[r2SCAN meta-GGA] Rh7Au (Fm-3m, #225): Poisson's ratio νH in the Hill approximation = 0.297, longitudinal wave speed cL in a polycrystal = 5.626 km/s, S-wave velocity of the polycrystalline material = 3.025 km/s, elastic Debye temperature θD = 415.5 K